Calculated properties

[G₀W₀@r²SCAN, with spin-orbit coupling where it matters, averaged at 300 K] S2SeZr (P21/m, monoclinic), start: r²SCAN, carriers: holes: average effective mass of holes in one-shot GW = 0.50 m0
[G₀W₀@r²SCAN, with spin-orbit coupling where it matters, averaged at 300 K, over all directions] SbSe2 (C2/m, monoclinic), start: r²SCAN, carriers: holes: average effective mass of holes in one-shot GW = 0.34 m0